Computed values

Task: estimate the r²SCAN with spin–orbit coupling result for holes in the valence band of perovskite CaRbH$_3$.
Answer: Seebeck coefficient S at T = 300 K and doping concentration 1e+18 cm⁻³ 761 μV/K, Seebeck coefficient S at T = 300 K and doping concentration 1e+19 cm⁻³ 563 μV/K, Seebeck coefficient S at T = 300 K and doping concentration 1e+20 cm⁻³ 366 μV/K and Seebeck coefficient S at T = 300 K and doping concentration 1e+21 cm⁻³ 179 μV/K